DFT results

isolated system of one neutral xenon atom and one neutral cesium atom, lowest electronic state found, relative to the separate atoms; scalar-relativistic ωB97M-V (remark: not checked against measurements); interatomic potential at 2.4 Å: 5.442 eV; interatomic potential at 2.6 Å: 3.012 eV; interatomic potential at 2.8 Å: 1.639 eV; interatomic potential at 3 Å: 0.874 eV; interatomic potential at 3.25 Å: 0.388 eV; interatomic potential at 3.5 Å: 0.168 eV
an isolated pair of neutral Li and Na atoms, lowest electronic state found, relative to the separate atoms; scalar-relativistic CCSD(T) (remark: not checked against measurements); interatomic potential at 2 Å: 0.021 eV; interatomic potential at 2.2 Å: -0.399 eV; interatomic potential at 2.4 Å: -0.666 eV
isolated system of one neutral niobium atom and one neutral tellurium atom, lowest electronic state found, relative to the separate atoms; scalar-relativistic MP2 (remark: not checked against measurements); interatomic potential at 1.4 Å: 51.63 eV; interatomic potential at 1.5 Å: 33.69 eV; interatomic potential at 1.6 Å: 21.15 eV; interatomic potential at 1.8 Å: 6.182 eV; interatomic potential at 2 Å: -0.541 eV; interatomic potential at 2.2 Å: -3.243 eV
isolated system of one neutral neon atom and one neutral iron atom, lowest electronic state found, relative to the separate atoms; scalar-relativistic PBE0 (remark: not checked against measurements); interatomic potential at 0.45 Å: 719.1 eV; interatomic potential at 0.5 Å: 514.1 eV; interatomic potential at 0.6 Å: 282.6 eV; interatomic potential at 0.7 Å: 169.7 eV; interatomic potential at 0.8 Å: 107.7 eV; interatomic potential at 0.9 Å: 69.15 eV
isolated system of one neutral manganese atom and one neutral rhenium atom, lowest electronic state found, relative to the separate atoms; scalar-relativistic r2SCAN (remark: not checked against measurements; lacks spin-orbit coupling, which matters here); interatomic potential at 1.6 Å: 2.619 eV; interatomic potential at 1.8 Å: 0.061 eV; interatomic potential at 2 Å: -0.608 eV; interatomic potential at 2.2 Å: -1.038 eV
isolated system of one neutral sulfur atom and one neutral cobalt atom, lowest electronic state found, relative to the separate atoms; scalar-relativistic MP2 (remark: not checked against measurements); interatomic potential at 1.3 Å: 10.31 eV; interatomic potential at 1.4 Å: 5.403 eV; interatomic potential at 1.5 Å: 1.813 eV; interatomic potential at 1.6 Å: -0.406 eV
isolated system of one neutral neon atom and one neutral yttrium atom, lowest electronic state found, relative to the separate atoms; scalar-relativistic Hartree-Fock (remark: not checked against measurements); interatomic potential at 3 Å: 0.209 eV; interatomic potential at 3.25 Å: 0.139 eV
isolated system of one neutral iridium atom and one neutral bismuth atom, lowest electronic state found, relative to the separate atoms; scalar-relativistic CCSD(T) (remark: not checked against measurements); interatomic potential at 0.45 Å: 8289.1 eV; interatomic potential at 0.9 Å: 619.3 eV; interatomic potential at 1 Å: 389.7 eV; interatomic potential at 1.1 Å: 250.4 eV
isolated system of one neutral phosphorus atom and one neutral gallium atom, lowest electronic state found, relative to the separate atoms; scalar-relativistic PBE0 (remark: not checked against measurements); interatomic potential at 1.1 Å: 43.02 eV; interatomic potential at 1.2 Å: 27.92 eV; interatomic potential at 1.3 Å: 17.72 eV; interatomic potential at 1.4 Å: 10.78 eV; interatomic potential at 1.5 Å: 6.091 eV; interatomic potential at 1.6 Å: 3.003 eV
isolated system of one neutral selenium atom and one neutral xenon atom, lowest electronic state found, relative to the separate atoms; scalar-relativistic CCSD(T) (remark: not checked against measurements); interatomic potential at 2.4 Å: 1.025 eV; interatomic potential at 2.6 Å: 0.800 eV; interatomic potential at 2.8 Å: 0.614 eV; interatomic potential at 3 Å: 0.302 eV; interatomic potential at 3.25 Å: 0.110 eV; interatomic potential at 3.5 Å: 0.026 eV
an isolated pair of neutral Nb and In atoms, lowest electronic state found, relative to the separate atoms; scalar-relativistic LDA (remark: not checked against measurements); interatomic potential at 1.4 Å: 42.76 eV; interatomic potential at 1.5 Å: 28.21 eV; interatomic potential at 1.6 Å: 18.45 eV; interatomic potential at 1.8 Å: 7.128 eV; interatomic potential at 2 Å: 1.947 eV; interatomic potential at 2.2 Å: -0.811 eV
isolated system of one neutral beryllium atom and one neutral yttrium atom, lowest electronic state found, relative to the separate atoms; scalar-relativistic MP2 (remark: not checked against measurements); interatomic potential at 2.2 Å: 0.637 eV; interatomic potential at 2.4 Å: 0.409 eV
isolated system of one neutral chlorine atom and one neutral potassium atom, lowest electronic state found, relative to the separate atoms; scalar-relativistic CCSD(T) (remark: not checked against measurements); interatomic potential at 0.45 Å: 1019.9 eV; interatomic potential at 0.5 Å: 770.4 eV; interatomic potential at 0.6 Å: 473.3 eV; interatomic potential at 0.7 Å: 313.4 eV; interatomic potential at 0.8 Å: 208.1 eV; interatomic potential at 0.9 Å: 135.4 eV
isolated system of one neutral sulfur atom and one neutral nickel atom, lowest electronic state found, relative to the separate atoms; scalar-relativistic LDA (remark: not checked against measurements); interatomic potential at 1.1 Å: 29.68 eV; interatomic potential at 1.2 Å: 16.37 eV; interatomic potential at 1.3 Å: 7.808 eV; interatomic potential at 1.4 Å: 2.266 eV; interatomic potential at 1.5 Å: -1.245 eV; interatomic potential at 1.6 Å: -3.376 eV
isolated system of one neutral oxygen atom and one neutral lutetium atom, lowest electronic state found, relative to the separate atoms; scalar-relativistic MP2 (remark: not checked against measurements); interatomic potential at 0.5 Å: 829.0 eV; interatomic potential at 0.6 Å: 451.6 eV; interatomic potential at 0.7 Å: 248.4 eV; interatomic potential at 0.8 Å: 137.3 eV; interatomic potential at 0.9 Å: 75.69 eV; interatomic potential at 1 Å: 41.45 eV
isolated system of one neutral aluminum atom and one neutral lanthanum atom, lowest electronic state found, relative to the separate atoms; scalar-relativistic CCSD(T) (remark: not checked against measurements); interatomic potential at 2.2 Å: 0.210 eV; interatomic potential at 2.4 Å: -0.622 eV
isolated system of one neutral rhenium atom and one neutral bismuth atom, lowest electronic state found, relative to the separate atoms; scalar-relativistic PBE0 (remark: not checked against measurements); interatomic potential at 1 Å: 367.1 eV; interatomic potential at 1.1 Å: 236.4 eV
isolated system of one neutral nickel atom and one neutral cesium atom, lowest electronic state found, relative to the separate atoms; scalar-relativistic LDA (remark: not checked against measurements); interatomic potential at 1.3 Å: 34.19 eV; interatomic potential at 1.4 Å: 20.40 eV; interatomic potential at 1.5 Å: 11.57 eV; interatomic potential at 1.6 Å: 5.927 eV; interatomic potential at 1.8 Å: 0.223 eV; interatomic potential at 2 Å: -1.727 eV
free pair of neutral rhenium atoms, lowest electronic state found, relative to the separate atoms; scalar-relativistic MP2 (remark: not checked against measurements; lacks spin-orbit coupling, which matters here); interatomic potential at 1.3 Å: 57.11 eV; interatomic potential at 1.4 Å: 31.45 eV
isolated system of one neutral beryllium atom and one neutral strontium atom, lowest electronic state found, relative to the separate atoms; scalar-relativistic ωB97M-V (remark: not checked against measurements); interatomic potential at 0.35 Å: 961.5 eV; interatomic potential at 0.4 Å: 692.4 eV; interatomic potential at 0.45 Å: 506.9 eV; interatomic potential at 0.5 Å: 378.8 eV; interatomic potential at 0.6 Å: 225.8 eV; interatomic potential at 0.7 Å: 144.1 eV
isolated system of one neutral oxygen atom and one neutral argon atom, lowest electronic state found, relative to the separate atoms; scalar-relativistic LDA (remark: not checked against measurements); interatomic potential at 0.8 Å: 71.24 eV; interatomic potential at 0.9 Å: 39.15 eV; interatomic potential at 1 Å: 21.29 eV; interatomic potential at 1.1 Å: 11.37 eV; interatomic potential at 1.2 Å: 5.920 eV; interatomic potential at 1.3 Å: 2.975 eV
isolated system of one neutral calcium atom and one neutral selenium atom, lowest electronic state found, relative to the separate atoms; scalar-relativistic CCSD(T) (remark: not checked against measurements); interatomic potential at 0.9 Å: 183.2 eV; interatomic potential at 1 Å: 121.4 eV; interatomic potential at 1.1 Å: 80.20 eV; interatomic potential at 1.2 Å: 53.18 eV; interatomic potential at 1.4 Å: 24.79 eV; interatomic potential at 1.5 Å: 16.87 eV
isolated system of one neutral copper atom and one neutral rhodium atom, lowest electronic state found, relative to the separate atoms; scalar-relativistic PBE0 (remark: not checked against measurements); interatomic potential at 1.3 Å: 29.55 eV; interatomic potential at 1.4 Å: 17.98 eV; interatomic potential at 1.5 Å: 10.74 eV; interatomic potential at 1.6 Å: 6.175 eV; interatomic potential at 1.8 Å: 1.069 eV; interatomic potential at 2 Å: -1.043 eV
isolated system of one neutral lithium atom and one neutral chlorine atom, lowest electronic state found, relative to the separate atoms; scalar-relativistic CCSD(T) (remark: not checked against measurements); interatomic potential at 0.9 Å: 29.28 eV; interatomic potential at 1 Å: 19.68 eV; interatomic potential at 1.1 Å: 12.10 eV; interatomic potential at 1.2 Å: 6.485 eV; interatomic potential at 1.3 Å: 2.504 eV; interatomic potential at 1.4 Å: -0.235 eV
isolated system of one neutral calcium atom and one neutral barium atom, lowest electronic state found, relative to the separate atoms; scalar-relativistic r2SCAN (remark: not checked against measurements); interatomic potential at 2.2 Å: 3.099 eV; interatomic potential at 2.4 Å: 1.509 eV; interatomic potential at 2.6 Å: 0.657 eV; interatomic potential at 2.8 Å: 0.173 eV; interatomic potential at 3 Å: -0.087 eV; interatomic potential at 3.25 Å: -0.192 eV
isolated system of one neutral lithium atom and one neutral beryllium atom, lowest electronic state found, relative to the separate atoms; scalar-relativistic PBE0 (remark: not checked against measurements); interatomic potential at 0.05 Å: 2667.5 eV; interatomic potential at 0.07 Å: 1734.0 eV; interatomic potential at 0.1 Å: 1069.7 eV; interatomic potential at 0.125 Å: 778.7 eV; interatomic potential at 0.15 Å: 595.5 eV; interatomic potential at 0.2 Å: 381.4 eV
isolated system of one neutral oxygen atom and one neutral rhenium atom, lowest electronic state found, relative to the separate atoms; scalar-relativistic LDA (remark: not checked against measurements; lacks spin-orbit coupling, which matters here); interatomic potential at 0.8 Å: 142.0 eV; interatomic potential at 0.9 Å: 77.85 eV; interatomic potential at 1 Å: 41.50 eV; interatomic potential at 1.1 Å: 19.76 eV; interatomic potential at 1.2 Å: 6.726 eV; interatomic potential at 1.3 Å: -0.847 eV
isolated system of one neutral cobalt atom and one neutral molybdenum atom, lowest electronic state found, relative to the separate atoms; scalar-relativistic MP2 (remark: not checked against measurements; far from CCSD(T), as second order isn't enough); interatomic potential at 1.2 Å: 30.33 eV; interatomic potential at 1.3 Å: 14.61 eV; interatomic potential at 1.4 Å: 5.800 eV; interatomic potential at 1.5 Å: 1.242 eV; interatomic potential at 1.6 Å: -3.449 eV
isolated system of one neutral gallium atom and one neutral molybdenum atom, lowest electronic state found, relative to the separate atoms; scalar-relativistic Hartree-Fock (remark: not checked against measurements); interatomic potential at 0.7 Å: 603.8 eV; interatomic potential at 0.8 Å: 360.6 eV; interatomic potential at 0.9 Å: 227.6 eV; interatomic potential at 1 Å: 147.9 eV; interatomic potential at 1.1 Å: 97.60 eV; interatomic potential at 1.2 Å: 65.21 eV
an isolated pair of neutral Sn and La atoms, lowest electronic state found, relative to the separate atoms; scalar-relativistic CCSD(T) (remark: not checked against measurements; less sure, as one determinant describes the pair poorly); interatomic potential at 1.8 Å: 14.72 eV; interatomic potential at 2 Å: 5.790 eV
isolated system of one neutral bromine atom and one neutral lutetium atom, lowest electronic state found, relative to the separate atoms; scalar-relativistic ωB97M-V (remark: not checked against measurements); interatomic potential at 1.4 Å: 37.08 eV; interatomic potential at 1.5 Å: 23.58 eV; interatomic potential at 1.6 Å: 14.32 eV; interatomic potential at 1.8 Å: 3.410 eV; interatomic potential at 2 Å: -1.805 eV; interatomic potential at 2.2 Å: -4.122 eV
isolated system of one neutral neon atom and one neutral rhenium atom, lowest electronic state found, relative to the separate atoms; scalar-relativistic PBE0 (remark: not checked against measurements; lacks spin-orbit coupling, which matters here); interatomic potential at 1.5 Å: 9.850 eV; interatomic potential at 1.6 Å: 7.037 eV; interatomic potential at 1.8 Å: 3.351 eV; interatomic potential at 2 Å: 1.730 eV; interatomic potential at 2.2 Å: 0.953 eV; interatomic potential at 2.4 Å: 0.541 eV